amorphous SiO2 with 4.1 OH per nm², reaction O-H* + HfCp2Me2 → O-Hf(C5H5)2Me* + CH4 (HfCp2Me2 = bis(cyclopentadienyl)dimethylhafnium) at a full inhibitor layer of trimethoxy(propyl)silane (bound by Si(nPr)(OMe)3 + H* → SiC5H13O2* + CH4O; 2.8 per nm²), less one molecule per cell,, 1.45 nm² cell, gas at 10 Pa by transition-state theory on rev-vdW-DF2//r2SCAN+rVV10 (remark: not checked against measurements; one patch of a glass that a learned potential made; the slab has a lower form; with estimated vibrations) -> log10 of the site-normalised net rate (s⁻¹) at 150 °C, parallel reactions not considered -6.9, log10 of the site-normalised net rate (s⁻¹) at 250 °C, parallel reactions not considered -6.2, log10 of the site-normalised net rate (s⁻¹) at 350 °C, parallel reactions not considered -5.7
initially bare amorphous HfO2, after replacing 10.0 O per nm² by S, reaction O(surface) + 1/2 S2(g) → S(surface) + 1/2 O2(g), 1.20 nm² cell by HSE06//r2SCAN+rVV10 (remark: not checked against measurements; a rebuilt layer, which a real surface needn't reach; one patch of a glass that a learned potential made; the slab may be too thin) -> cumulative average reaction energy up to this coverage, starting from zero 2.14 eV